Calculated properties

compound & system & theory & remark & result \\
\hline
bare (0001) face of ruthenium & reaction RuO4 → RuO3* + O* at a full inhibitor layer of octylphosphonic acid (bound by OctPO3H2 → PC8H18O3* + ½ H2; 5.7 per nm²), 1.57 nm² cell & rev-vdW-DF2//r²SCAN+rVV10 & not checked against measurements; its electronic state is in doubt; the top may be a constrained point on the way into the layer & transition-state energy relative to the separated reactants 2.22 eV; change in transition-state energy due to the inhibitor (inhibited − uninhibited, most favorable site on each) 6.76 eV \\
amorphous SiO2 with 4.1 OH per 100 Å² of surface & reaction [C6H6O3P]* + Ru(tmm)(CO)3 → [C6H6O3P]Ru(tmm)(CO)2* + CO (Ru(tmm)(CO)3 = tricarbonyl(trimethylenemethane)ruthenium) at a full inhibitor layer of phenylphosphonic acid (bound by PhPO3H2 + OH* → PC6H6O3* + H2O; 3.4 per nm²), less one molecule per cell,, 1.45 nm² cell & optB88-vdW//r²SCAN+rVV10 & not checked against measurements; an unconfirmed saddle; one patch of a glass that a learned potential made; the slab has a lower form & transition-state energy relative to the separated reactants 0.60 eV; transition-state energy relative to the adsorbed state 1.64 eV \\
bare W(110) & reaction [C4H9S]* + AlMe2(OiPr) → Me* + [C4H9S]AlMe(OiPr) (AlMe2(OiPr) = isopropoxodimethylaluminium) at a full inhibitor layer of butanethiol (bound by BuSH → C4H9S* + ½ H2; 6.1 per nm²), 1.48 nm² cell & r²SCAN+rVV10 & not checked against measurements; an inhibitor lifts off the surface, over an unknown barrier; from a constrained structure, not a true saddle & transition-state energy relative to the separated reactants 3.01 eV; transition-state energy relative to the adsorbed state 3.38 eV \\
aminated m-HfO2(001) (3.8 μ-NH2 and 3.8 μ-OH per nm²) & reaction Ru(tmm)(CO)3 → Ru(tmm)(CO)2* + CO (Ru(tmm)(CO)3 = tricarbonyl(trimethylenemethane)ruthenium), 1.06 nm² cell & r²SCAN+rVV10 & this method missed its lab check on barriers; a lower path may exist; the slab has a lower form & transition-state energy relative to the separated reactants 0.98 eV \\
pristine TiN(100) & reaction Si2Cl6 → SiCl3* + SiCl3* at a full inhibitor layer of butanethiol (bound by BuSH → C4H9S* + ½ H2; 5.6 per nm²), 1.78 nm² cell & r²SCAN+rVV10 & not checked against measurements; from a constrained structure, not a true saddle; the inhibitors move aside, over an unknown barrier; the reference layer relaxed to a lower form & transition-state energy relative to the separated reactants 5.87 eV; transition-state energy relative to the adsorbed state 6.24 eV; change in transition-state energy due to the inhibitor (inhibited − uninhibited, most favorable site on each) 8.36 eV \\
bare (111) face of copper & reaction Ru(tmm)(CO)3 → Ru(CO)3* + tmm* (Ru(tmm)(CO)3 = tricarbonyl(trimethylenemethane)ruthenium) at a full inhibitor layer of octylphosphonic acid (bound by OctPO3H2 → PC8H18O3* + ½ H2; 5.4 per nm²), 1.48 nm² cell & optB88-vdW//r²SCAN+rVV10 & not checked against measurements; a structure isn't fully relaxed; a surface atom is drawn up, over an unknown barrier; from a constrained structure, not a true saddle; its electronic state is in doubt; the inhibitors move aside, over an unknown barrier & transition-state energy relative to the separated reactants 3.98 eV; transition-state energy relative to the adsorbed state 4.42 eV; change in transition-state energy due to the inhibitor (inhibited − uninhibited, most favorable site on each) 4.08 eV \\
amorphous Al2O3 with 7.2 OH per nm² & reaction O-[C5H10F3Si]* + MoO2Cl2 → O-MoOCl2(O[C5H10F3Si])* at a full inhibitor layer of (dimethylamino)dimethyl(3,3,3-trifluoropropyl)silane (bound by SiMe2(C2H4CF3)(NMe2) + H* → SiC5H10F3* + C2H7N; 1.8 per nm²), 1.11 nm² cell & ωB97M-V//r²SCAN+rVV10 & not checked against measurements; one patch of a glass that a learned potential made; the slab has a lower form & transition-state energy relative to the separated reactants 0.56 eV; transition-state energy relative to the adsorbed state 0.99 eV; reaction energy before product desorption, relative to the separated reactants -0.72 eV \\